## L12 AuCu3, +1% uniaxial strain along [001]
GGA-PBE results
electronic DOS in a window of about ±0.2 eV centered on the Fermi energy: 0.296 states/eV per atom
average Fermi velocity: 8.432 10⁵ m/s

## ZrNbN2 in P4/mmm, +3.6% biaxial strain in the (001) plane
MACE-MPA-0 (machine-learned potential) results
atomic volume: 12 Å3/atom

## ordered Ge0.5Sn0.25Si0.25O2 in P1
HSE06@PBE results
calculated band gap: 5.2 eV

## LuScSi2O7 in C2, -1.5% biaxial strain in the (001) plane
GGA-PBEsol results
unit cell dimension a: 6.496 Å
b: 8.488 Å
c: 4.768 Å
theoretical density: 5.005 g/cm³
average nearest-neighbor distance: 1.720 Å
minimum first-shell coordination distance d_min of Si: 1.626 Å